Simulation summary

tetragonal Cu$_{2}$CdPbTe$_{4}$ (copper cadmium lead telluride) (I$\bar{4}$2m) by PET-OMat-S (machine-learned potential) -> formation energy -0.18 eV per atom
CoRu2Cu (P4/mmm) by WC (remark: doubtful: it includes the strain energy of another functional's geometry) -> formation energy 0.26 eV per atom